Computed values

With r²SCAN+rVV10, we obtain for wurtz-kesterite Ag2S4SiZn a volume of 20.5 Å3/atom.